Compound & Method & Remark & Energy of reaction with all species adsorbed separately [eV] \\
\hline
the reaction cyclo[C(CC)CCHCCHCH]* + O* → cyclo[C(CC)CCCCHCH]* + OH* on Ru(10-11) & rev-vdW-DF2 & not checked against measurements & 0.88 \\